Simulation summary

Q: What does r²SCAN-L give for Ni6TiSiGe3 (space group P-6m2) (remark: doubtful: it includes the strain energy of another functional's geometry)?
A: The mixing enthalpy with respect to P6̄m2 Ni₆TiGe₄ and P6̄m2 Ni₆TiSi₄ is -17.36 meV/atom.